Calculated properties

wurtzite Al₀.₆₇Sc₀.₃₃N(0001) capacitor with short-circuited Mo(110) electrodes, 8 cation planes thick, ordered alloy with zigzag chains of the rarer cation, bcc Mo strained to fit the film, abrupt single-domain model, with 1/3 N removed for each outermost cation at its top interface, polarized away from the top interface / PBEsol with a finer k-mesh on r²SCAN+rVV10 geometries (remark: not checked against measurements; includes any change in the interface's reconstruction) / energy change from the stoichiometric interface (relative to N2 at 0 K, uncorrected): 1.98 eV per N removed
a shorted capacitor of wurtzite AlN (0001) between Pt(111) electrodes, 8 cation planes thick, fcc Pt strained to fit the film, abrupt single-domain model, with 1/3 N removed for each outermost cation at its top interface, polarized toward the top interface / LDA on r²SCAN+rVV10 geometries (remark: not checked against measurements; an electrode reconstructed; an electrode reconstructed in the reference capacitor; includes any change in the interface's reconstruction) / energy change from the stoichiometric interface (relative to N2 at 0 K, uncorrected): 3.21 eV per N removed